Calculated properties

r²SCAN gives VNi7 [Fm-3m, cubic] ((001) biaxial strain, ε = +3%) (remark: doubtful) a density of states N(E) averaged over approximately E_F ± 0.2 eV of 0.939 states/eV per atom, a spin polarization near the Fermi level of -74.71 % and a maximum local spin moment of 0.994 μ_B.

LAK predicts that C26H10F2N4S2 [P-1, triclinic] (P = 4 GPa) has an electron effective mass of 0.84 m₀.

r²SCAN+rVV10 gives TaNi [Pnma, orthorhombic] a formation enthalpy of -0.18 eV per atom.

mBEEF gives InAsF6 [R-3] a calculated E_g (direct) of 4.170 eV.

optPBE-vdW gives VCrMo2C2N2 [P-3m1, trigonal] a V/N of 9.5 Å³/atom.

GGA-PBEsol gives CeCoSb2 [P4/nmm, tetragonal] ((110) biaxial strain, ε = +1.6%) a strain perpendicular to the (110) plane of -0.766 %.

GGA-PBEsol predicts that Li3CrO3H3 [R3, rhombohedral] (in the Li3MoO3H3 lattice) has a compression modulus of 24 GPa.

HSE predicts that PbMgZn2Te4 [P3m1, trigonal] has a formation enthalpy of -0.59 eV per atom.

vdW-DF2 gives TiIrCoCu [F-43m, cubic] a net magnetic moment μ of 0.11 μB per atom.

vdW-DF-cx gives HfZrMoS6 [P-31c, trigonal] (remark: doubtful: the cells may be in different spin or electronic states, so their differences needn't come from the stated change) a net magnetic moment μ of 0.21 μB per atom.

r²SCAN+D3(BJ)-ATM predicts that C20Br14N4 [P-1, triclinic] (P = 3 GPa) (remark: doubtful) has a hole conductivity effective mass (directional harmonic mean) of 1.778 m₀.

MS-PBEl gives vanadium diselenide (VSe2) [P-3m1, trigonal] ((10-11)-layered antiferromagnetic order) a density of states N(E) averaged over approximately E_F ± 0.4 eV of 0.545 states/eV per atom and a maximum local spin moment of 1.145 μ_B.